DFT results

Within rev-vdW-DF2, Mg2Ir3Sb in P-3m1, no. 164 (remark: doubtful: it includes the strain energy of another functional's geometry) is found to have an enthalpy of formation of 0.0 eV/atom.

SrRhGa3 in I4mm, no. 107 was studied in r2SCAN+SOC (remark: doubtful: it includes the strain energy of another functional's geometry), where its enthalpy of formation equals -0.6 eV/atom.

Within HSE, Ca6HfSe5S3 in Fmm2, no. 42 is found to have an enthalpy of formation of -2.1 eV/atom.

InAlS3 in Cmc21, no. 36 was studied in rVV10, where its enthalpy of formation equals -1.0 eV/atom.

Ca3Mg2In2 in Immm, no. 71 was studied in BLYP, where its enthalpy of formation equals -0.4 eV/atom.

SrLaGe4 in I-4m2 was studied in PBEsol+D3(BJ) (remark: doubtful: it includes the strain energy of another functional's geometry), where its enthalpy of formation equals -0.7 eV/atom.

Within GGA-PBEsol, Co21NiPt2 in Immm, no. 71 is found to have an enthalpy of formation of 0.0 eV/atom.

Within SevenNet-0 (machine-learned potential), NaLiCuF6 in P312, no. 149 is found to have an enthalpy of formation of -1.9 eV/atom.

Within r2SCAN+SOC, Sr2Au2Sb in P4/mbm is found to have an enthalpy of formation of -0.8 eV/atom.

Within HSE, VMoIr6 in P-6m2, no. 187 is found to have an enthalpy of formation of -0.5 eV/atom.

Within r²SCAN, Ta3Mo4Cr in P4/mmm, no. 123 is found to have an enthalpy of formation of -0.1 eV/atom.

Within GGA-PBEsol, La3Sb in Pm-3m, no. 221 is found to have an enthalpy of formation of -0.7 eV/atom.

Zn3SSe2 in Cc, no. 9 was studied in r²SCAN, where its enthalpy of formation equals -0.9 eV/atom.

Within LAK, CdHg2S3 in Cmc21, no. 36 (remark: doubtful: it includes the strain energy of another functional's geometry) is found to have an enthalpy of formation of -0.3 eV/atom.

Ta4NbC5 in I4/m, no. 87 was studied in HSE (remark: doubtful: it includes the strain energy of another functional's geometry), where its enthalpy of formation equals -0.7 eV/atom.

Within r²SCAN, Cu6BiSbSe8 in Amm2, no. 38 is found to have an enthalpy of formation of -0.2 eV/atom.